Simulation summary

Ca2Mg3 (P4/mmm)
functional: r²SCAN
plasma frequency ωp: 4.90 eV
rms electron group velocity at EF: 6.21 ×10⁵ m/s
ρλ: 14.4 ×10⁻¹⁶ Ω m²
lowest plasma frequency ωp: 4.89 eV
maximum Drude plasma frequency: 4.90 eV
product of resistivity and electron mean free path along the most favourable axis: 14.1 ×10⁻¹⁶ Ω m²

IrCu5Zn6 (Cmmm)
functional: r²SCAN
plasma frequency ωp: 5.58 eV
rms electron group velocity at EF: 7.03 ×10⁵ m/s
ρλ: 11.9 ×10⁻¹⁶ Ω m²
lowest plasma frequency ωp: 5.06 eV
maximum Drude plasma frequency: 6.12 eV
product of resistivity and electron mean free path along the most favourable axis: 10.0 ×10⁻¹⁶ Ω m²

rhombohedral Bi2InSe4 (R-3m)
functional: r2SCAN+rVV10
plasma frequency ωp: 2.84 eV
rms electron group velocity at EF: 3.09 ×10⁵ m/s
ρλ: 20.4 ×10⁻¹⁶ Ω m²
lowest plasma frequency ωp: 2.83 eV
maximum Drude plasma frequency: 2.85 eV
product of resistivity and electron mean free path along the most favourable axis: 19.4 ×10⁻¹⁶ Ω m²

Ti2Pd3 (C2/m)
functional: r²SCAN
plasma frequency ωp: 3.53 eV
rms electron group velocity at EF: 3.14 ×10⁵ m/s
ρλ: 14.1 ×10⁻¹⁶ Ω m²
lowest plasma frequency ωp: 3.05 eV
maximum Drude plasma frequency: 4.06 eV
product of resistivity and electron mean free path along the most favourable axis: 10.8 ×10⁻¹⁶ Ω m²

trigonal ordered Ba0.75Sr0.25Mg2 (P3m1)
functional: r²SCAN
plasma frequency ωp: 2.82 eV
rms electron group velocity at EF: 3.76 ×10⁵ m/s
ρλ: 25.1 ×10⁻¹⁶ Ω m²
lowest plasma frequency ωp: 1.68 eV
maximum Drude plasma frequency: 3.24 eV
product of resistivity and electron mean free path along the most favourable axis: 19.3 ×10⁻¹⁶ Ω m²

rhombohedral Ca3Au8Bi (R3m)
functional: r²SCAN
plasma frequency ωp: 3.08 eV
rms electron group velocity at EF: 4.62 ×10⁵ m/s
ρλ: 26.2 ×10⁻¹⁶ Ω m²
lowest plasma frequency ωp: 2.23 eV
maximum Drude plasma frequency: 3.42 eV
product of resistivity and electron mean free path along the most favourable axis: 22.1 ×10⁻¹⁶ Ω m²

monoclinic Sc3PtGe3 (C2/m)
functional: r²SCAN
plasma frequency ωp: 2.65 eV
rms electron group velocity at EF: 3.45 ×10⁵ m/s
ρλ: 25.3 ×10⁻¹⁶ Ω m²
lowest plasma frequency ωp: 2.36 eV
maximum Drude plasma frequency: 3.04 eV
product of resistivity and electron mean free path along the most favourable axis: 19.9 ×10⁻¹⁶ Ω m²

cubic Sr3MgO (Pm-3m)
functional: r2SCAN+rVV10
plasma frequency ωp: 3.05 eV
rms electron group velocity at EF: 3.81 ×10⁵ m/s
ρλ: 22.8 ×10⁻¹⁶ Ω m²
charge-current spin polarization Pj: -2 %

monoclinic RhBi2 (C2/m)
functional: r2SCAN+rVV10
plasma frequency ωp: 4.32 eV
rms electron group velocity at EF: 6.01 ×10⁵ m/s
ρλ: 16.8 ×10⁻¹⁶ Ω m²
lowest plasma frequency ωp: 3.71 eV
maximum Drude plasma frequency: 4.76 eV
product of resistivity and electron mean free path along the most favourable axis: 14.0 ×10⁻¹⁶ Ω m²

monoclinic Zr2FeGe2 (C2/m)
functional: r²SCAN
plasma frequency ωp: 2.00 eV
rms electron group velocity at EF: 2.56 ×10⁵ m/s
ρλ: 34.2 ×10⁻¹⁶ Ω m²
lowest plasma frequency ωp: 1.83 eV
maximum Drude plasma frequency: 2.12 eV
product of resistivity and electron mean free path along the most favourable axis: 30.7 ×10⁻¹⁶ Ω m²

Y2RhZn (Amm2)
functional: r²SCAN
plasma frequency ωp: 3.30 eV
rms electron group velocity at EF: 3.68 ×10⁵ m/s
ρλ: 18.9 ×10⁻¹⁶ Ω m²
lowest plasma frequency ωp: 2.80 eV
maximum Drude plasma frequency: 3.52 eV
product of resistivity and electron mean free path along the most favourable axis: 15.4 ×10⁻¹⁶ Ω m²

Mg3Ni2CuIn3 (P-62m)
functional: r²SCAN
plasma frequency ωp: 4.83 eV
rms electron group velocity at EF: 7.46 ×10⁵ m/s
ρλ: 17.0 ×10⁻¹⁶ Ω m²
lowest plasma frequency ωp: 4.54 eV
maximum Drude plasma frequency: 4.97 eV
product of resistivity and electron mean free path along the most favourable axis: 16.9 ×10⁻¹⁶ Ω m²

Sr3Mg4Sn4 (Immm)
functional: r²SCAN
plasma frequency ωp: 1.45 eV
rms electron group velocity at EF: 4.16 ×10⁵ m/s
ρλ: 105 ×10⁻¹⁶ Ω m²
lowest plasma frequency ωp: 0.68 eV
maximum Drude plasma frequency: 2.04 eV
product of resistivity and electron mean free path along the most favourable axis: 61.4 ×10⁻¹⁶ Ω m²

monoclinic CsFeTiSe3 (P2_1/m)
functional: r2SCAN+rVV10
plasma frequency ωp: 0.89 eV
rms electron group velocity at EF: 1.69 ×10⁵ m/s
ρλ: 115 ×10⁻¹⁶ Ω m²
lowest plasma frequency ωp: 0.21 eV
maximum Drude plasma frequency: 1.21 eV
product of resistivity and electron mean free path along the most favourable axis: 65.7 ×10⁻¹⁶ Ω m²

tetragonal LaNi2Si2N (I4/mmm)
functional: r²SCAN
plasma frequency ωp: 4.31 eV
rms electron group velocity at EF: 4.59 ×10⁵ m/s
ρλ: 12.6 ×10⁻¹⁶ Ω m²
lowest plasma frequency ωp: 3.08 eV
maximum Drude plasma frequency: 4.81 eV
product of resistivity and electron mean free path along the most favourable axis: 10.4 ×10⁻¹⁶ Ω m²

tetragonal NdNi9Si2 (I4_1/amd)
functional: r²SCAN
plasma frequency ωp: 2.81 eV
rms electron group velocity at EF: 2.54 ×10⁵ m/s
ρλ: 17.9 ×10⁻¹⁶ Ω m²
lowest plasma frequency ωp: 2.24 eV
maximum Drude plasma frequency: 3.69 eV
product of resistivity and electron mean free path along the most favourable axis: 11.4 ×10⁻¹⁶ Ω m²

tetragonal Zr4VZn3 (P4/mmm)
functional: r²SCAN
plasma frequency ωp: 1.55 eV
rms electron group velocity at EF: 2.59 ×10⁵ m/s
ρλ: 58.0 ×10⁻¹⁶ Ω m²
lowest plasma frequency ωp: 1.31 eV
maximum Drude plasma frequency: 1.65 eV
product of resistivity and electron mean free path along the most favourable axis: 52.5 ×10⁻¹⁶ Ω m²

orthorhombic TiRh2 (Cmmm)
functional: r²SCAN
plasma frequency ωp: 4.80 eV
rms electron group velocity at EF: 4.30 ×10⁵ m/s
ρλ: 9.85 ×10⁻¹⁶ Ω m²
lowest plasma frequency ωp: 3.55 eV
maximum Drude plasma frequency: 5.57 eV
product of resistivity and electron mean free path along the most favourable axis: 7.49 ×10⁻¹⁶ Ω m²

tetragonal La2ScRh3As4 (P-4m2)
functional: r²SCAN
plasma frequency ωp: 3.25 eV
rms electron group velocity at EF: 4.40 ×10⁵ m/s
ρλ: 22.1 ×10⁻¹⁶ Ω m²
lowest plasma frequency ωp: 1.70 eV
maximum Drude plasma frequency: 3.80 eV
product of resistivity and electron mean free path along the most favourable axis: 16.9 ×10⁻¹⁶ Ω m²

tetragonal YMg4Pd5 (P4/mmm)
functional: r²SCAN
plasma frequency ωp: 5.64 eV
rms electron group velocity at EF: 7.21 ×10⁵ m/s
ρλ: 12.1 ×10⁻¹⁶ Ω m²
lowest plasma frequency ωp: 5.57 eV
maximum Drude plasma frequency: 5.67 eV
product of resistivity and electron mean free path along the most favourable axis: 11.8 ×10⁻¹⁶ Ω m²

orthorhombic WCo2Ir (Ama2)
functional: r²SCAN
plasma frequency ωp: 2.16 eV
rms electron group velocity at EF: 1.92 ×10⁵ m/s
ρλ: 24.8 ×10⁻¹⁶ Ω m²
lowest plasma frequency ωp: 1.98 eV
maximum Drude plasma frequency: 2.40 eV
product of resistivity and electron mean free path along the most favourable axis: 20.7 ×10⁻¹⁶ Ω m²

Hf3Pd2Si4 (C2/m)
functional: r²SCAN
plasma frequency ωp: 2.95 eV
rms electron group velocity at EF: 3.94 ×10⁵ m/s
ρλ: 24.2 ×10⁻¹⁶ Ω m²
lowest plasma frequency ωp: 2.70 eV
maximum Drude plasma frequency: 3.36 eV
product of resistivity and electron mean free path along the most favourable axis: 19.8 ×10⁻¹⁶ Ω m²

orthorhombic RuRhPt (Pmmn)
functional: r²SCAN
plasma frequency ωp: 6.25 eV
rms electron group velocity at EF: 4.21 ×10⁵ m/s
ρλ: 5.83 ×10⁻¹⁶ Ω m²
lowest plasma frequency ωp: 5.50 eV
maximum Drude plasma frequency: 7.39 eV
product of resistivity and electron mean free path along the most favourable axis: 4.35 ×10⁻¹⁶ Ω m²

monoclinic NiSnSe4 (C2/m)
functional: r2SCAN+rVV10
plasma frequency ωp: 1.02 eV
rms electron group velocity at EF: 2.95 ×10⁵ m/s
ρλ: 166 ×10⁻¹⁶ Ω m²
lowest plasma frequency ωp: 0.85 eV
maximum Drude plasma frequency: 1.24 eV
product of resistivity and electron mean free path along the most favourable axis: 122 ×10⁻¹⁶ Ω m²